Calculated properties

r²SCAN+rVV10 predicts that the reaction Mo(CO)6 → Mo(CO)5* + CO* at a full inhibitor layer of trimethylamine (bound by NMe3 → C3H8N* + ½ H2; 3.3 per nm²) on clean Mo(110) surface (in-plane cell area 1.54 nm²) has a TS Mo···C distance, shorter reacting contact of 1.99 Å, a longer of the two Mo-C distances involved in the reaction at the transition state of 2.78 Å and a reacting Mo···Mo separation at the saddle point of 2.94 Å. r²SCAN+rVV10 predicts that the reaction Mo(cht)(CO)3 → Mo(cht)(CO)2* + CO* (Mo(cht)(CO)3 = tricarbonyl(cycloheptatriene)molybdenum) at a full inhibitor layer of acetic acid (bound by AcOH → C2H3O2* + ½ H2; 7.4 per nm²), less one molecule per cell, on clean W(110) surface (in-plane cell area 1.48 nm²) (remark: an unconfirmed saddle) has a Mo–C distance between the reacting atoms in the transition state of 3.19 Å and a C–W distance between the reacting atoms in the transition state of 3.46 Å.